Calculated properties

[transition-state theory on r2SCAN+rVV10] amorphous Si3N4 with 4.3 NH2 and 4.3 NH per nm², reaction [C5H8O2]H* + RuO4 → [C5H8O2]ORuO2(OH)* at a full inhibitor layer of pivalic acid (bound by tBuCOOH + NH2* → C5H9O2* + NH3; 3.4 per nm²), 1.16 nm² cell, gas at 10 Pa (remark: not checked against measurements; an unconfirmed saddle; its edge-sharing tetrahedra may be unusually reactive; its electronic state is in doubt; one patch of a glass that a learned potential made; the slab has a lower form; with estimated vibrations): log10(r_net / s⁻¹) per site at 150 °C, competing reactions neglected = -9.9, log10(r_net / s⁻¹) per site at 250 °C, competing reactions neglected = -7.9, log10(r_net / s⁻¹) per site at 350 °C, competing reactions neglected = -6.5
[transition-state theory on r2SCAN+rVV10] wurtzite-type CoO(0001) surface with a bridging OH coverage of 5.7 nm⁻² (model of the native oxide of Co), reaction HfCl4 → HfCl3* + Cl* at a full inhibitor layer of butanethiol (bound by BuSH + OH* → C4H9S* + H2O; 5.7 per nm²), less one molecule per cell,, 1.40 nm² cell, gas at 10 Pa (remark: not checked against measurements; from a constrained structure, not a true saddle; in the adsorbed product the ligand only bridges to the surface; other bonds change too; the top may be a constrained point on the way into the layer; with estimated vibrations): log10(r_net / s⁻¹) per site at 150 °C, competing reactions neglected = -7.4, log10(r_net / s⁻¹) per site at 250 °C, competing reactions neglected = -6.1, log10(r_net / s⁻¹) per site at 350 °C, competing reactions neglected = -5.2
[transition-state theory on rev-vdW-DF2//r2SCAN+rVV10] a-SiO2 with an OH site density of 4.1 sites/nm², reaction WF6 → WF5* + F* at a full inhibitor layer of bis(dimethylamino)dimethylsilane (bound by SiMe2(NMe2)2 + H* → SiC4H12N* + C2H7N; 2.1 per nm²), 1.45 nm² cell, gas at 10 Pa (remark: not checked against measurements; a product has no bond to the surface, and might desorb; a surface atom is drawn up, over an unknown barrier; an unconfirmed saddle; one patch of a glass that a learned potential made; the product can fall back, so it assumes a further step that takes 1 s; the slab has a lower form; with estimated vibrations): log10(r_net / s⁻¹) per site at 250 °C, competing reactions neglected = -14.4, log10(r_net / s⁻¹) per site at 400 °C, competing reactions neglected = -11.4, log10(r_net / s⁻¹) per site at 550 °C, competing reactions neglected = -10.7
[transition-state theory on rev-vdW-DF2//r2SCAN+rVV10] hydroxylated m-ZrO2(-111) with 4.5 × 10¹⁴ bridging OH/cm², reaction O-H* + Ru(EtCp)2 → O-Ru(EtCp)* + EtCpH (Ru(EtCp)2 = bis(ethylcyclopentadienyl)ruthenium) at a full inhibitor layer of aniline (bound by aniline + OH* → C6H6N* + H2O; 2.3 per nm²), less one molecule per cell,, 1.33 nm² cell, gas at 10 Pa (remark: not checked against measurements; an unconfirmed saddle; the separated products may be too high; with estimated vibrations): log10(r_net / s⁻¹) per site at 150 °C, competing reactions neglected = -16.9, log10(r_net / s⁻¹) per site at 250 °C, competing reactions neglected = -14.1, log10(r_net / s⁻¹) per site at 350 °C, competing reactions neglected = -12.1
[transition-state theory on optB88-vdW//r2SCAN+rVV10] clean TiN(100), reaction SiMe2(nBu)(NMe2) → C8H20NSi* + H* (by C-H scission, with the H going to the surface's N; SiMe2(nBu)(NMe2) = butyl(dimethylamino)dimethylsilane), 1.16 nm² cell, gas at 10 Pa (remark: r2SCAN+rVV10 missed its lab check on sticking probabilities; crowded by its periodic images; the product can fall back, so it assumes a further step that takes 1 s; with estimated vibrations): log10(r_net / s⁻¹) per site at 150 °C, competing reactions neglected = -10.7, log10(r_net / s⁻¹) per site at 250 °C, competing reactions neglected = -11.3, log10(r_net / s⁻¹) per site at 350 °C, competing reactions neglected = -12.3, log10(r_net / s⁻¹) per site at 450 °C, competing reactions neglected = -13.0
[transition-state theory on ωB97M-V//r2SCAN+rVV10] a-Si2N2O with NH2, OH and NH surface densities of 1.7, 3.4 and 3.4 nm⁻², reaction Hf(NMe2)4 → HfC8H24N4(H)* (in which the surface's O-H bond parts, with what it took from the surface in brackets; Hf(NMe2)4 = tetrakis(dimethylamido)hafnium), 1.18 nm² cell, gas at 10 Pa (remark: r2SCAN+rVV10 missed its lab check on sticking probabilities; crowded by its periodic images; from a constrained structure, not a true saddle; its edge-sharing tetrahedra may be unusually reactive; one patch of a glass that a learned potential made; the adsorbed molecule has a nearly broken bond; the product can fall back, so it assumes a further step that takes 1 s; the slab has a lower form; with estimated vibrations): log10(r_net / s⁻¹) per site at 150 °C, competing reactions neglected = -0.9, log10(r_net / s⁻¹) per site at 250 °C, competing reactions neglected = -4.8, log10(r_net / s⁻¹) per site at 350 °C, competing reactions neglected = -7.5, log10(r_net / s⁻¹) per site at 450 °C, competing reactions neglected = -9.4
[transition-state theory on r2SCAN+rVV10] bare Cu(110), reaction HfCl4 → HfCl3* + Cl*, 1.08 nm² cell, gas at 10 Pa (remark: this method missed its lab check on sticking probabilities; the product can fall back, so it assumes a further step that takes 1 s; the saddle may be that of another motion): log10(r_net / s⁻¹) per site at 150 °C, competing reactions neglected = -5.2, log10(r_net / s⁻¹) per site at 250 °C, competing reactions neglected = -3.9, log10(r_net / s⁻¹) per site at 350 °C, competing reactions neglected = -3.1, log10(r_net / s⁻¹) per site at 450 °C, competing reactions neglected = -2.5
[transition-state theory on optB88-vdW//r2SCAN+rVV10] clean (0001) surface of ruthenium, reaction RuO4 → RuO3* + O* at a full inhibitor layer of pivalic acid (bound by tBuCOOH → C5H9O2* + ½ H2; 3.8 per nm²), 1.57 nm² cell, gas at 10 Pa (remark: not checked against measurements; from a constrained structure, not a true saddle; its electronic state is in doubt; the inhibitors move aside, over an unknown barrier; with estimated vibrations): log10(r_net / s⁻¹) per site at 150 °C, competing reactions neglected = 4.3, log10(r_net / s⁻¹) per site at 250 °C, competing reactions neglected = 4.3, log10(r_net / s⁻¹) per site at 350 °C, competing reactions neglected = 4.2
[transition-state theory on rev-vdW-DF2//r2SCAN+rVV10] bare W(110), reaction Ru(EtCp)2 → Ru(EtCp)* + EtCp* (Ru(EtCp)2 = bis(ethylcyclopentadienyl)ruthenium) at a full inhibitor layer of pyridine (bound by pyridine → C5H4N* + ½ H2; 4.7 per nm²), less one molecule per cell,, 1.48 nm² cell, gas at 10 Pa (remark: not checked against measurements; a product has no bond to the surface, and might desorb; a spectator ligand has slipped on or left its metal; from a constrained structure, not a true saddle; the inhibitors move aside, over an unknown barrier; the true top may be higher; with estimated vibrations): log10(r_net / s⁻¹) per site at 150 °C, competing reactions neglected = -21.4, log10(r_net / s⁻¹) per site at 250 °C, competing reactions neglected = -17.7, log10(r_net / s⁻¹) per site at 350 °C, competing reactions neglected = -15.1
[transition-state theory on HSE06-D3(BJ)//r2SCAN+rVV10] Si(100)-(2×1) with H-Si-Si-H surface dimers (one H per dimer atom), reaction Si-H* + SiHCl3 → Si-SiHCl2* + HCl, 1.18 nm² cell, gas at 10 Pa (remark: r2SCAN+rVV10 missed its lab check on sticking probabilities; with estimated vibrations): log10(r_net / s⁻¹) per site at 150 °C, competing reactions neglected = -17.0, log10(r_net / s⁻¹) per site at 250 °C, competing reactions neglected = -13.7, log10(r_net / s⁻¹) per site at 350 °C, competing reactions neglected = -11.4, log10(r_net / s⁻¹) per site at 450 °C, competing reactions neglected = -9.7
[transition-state theory on HSE06-D3(BJ)//r2SCAN+rVV10] a-Al2O3 with an OH site density of 7.2 sites/nm², reaction [C4H10O3P]* + Mo(CO)6 → [C4H10O3P]Mo(CO)5* + CO at a full inhibitor layer of butylphosphonic acid (bound by BuPO3H2 + OH* → PC4H10O3* + H2O; 5.4 per nm²), 1.11 nm² cell, gas at 10 Pa (remark: not checked against measurements; a higher saddle may lie on the way; from a constrained structure, not a true saddle; one patch of a glass that a learned potential made; the constraint may raise the top; the reference layer relaxed to a lower form; the slab has a lower form; with estimated vibrations): log10(r_net / s⁻¹) per site at 150 °C, competing reactions neglected = -26.0, log10(r_net / s⁻¹) per site at 250 °C, competing reactions neglected = -21.1, log10(r_net / s⁻¹) per site at 350 °C, competing reactions neglected = -17.7
[transition-state theory on r2SCAN+rVV10] Cu2O(100) slab with 5.6 bridge-bonded OH per nm² (native Cu oxide model), reaction Ru(tmm)(CO)3 → Ru(tmm)(CO)2* + CO (Ru(tmm)(CO)3 = tricarbonyl(trimethylenemethane)ruthenium) at a full inhibitor layer of aniline (bound by aniline + OH* → C6H6N* + H2O; 4.2 per nm²), less one molecule per cell,, 1.43 nm² cell, gas at 10 Pa (remark: not checked against measurements; from a constrained structure, not a true saddle; with estimated vibrations): log10(r_net / s⁻¹) per site at 150 °C, competing reactions neglected = -15.0, log10(r_net / s⁻¹) per site at 250 °C, competing reactions neglected = -12.0, log10(r_net / s⁻¹) per site at 350 °C, competing reactions neglected = -10.1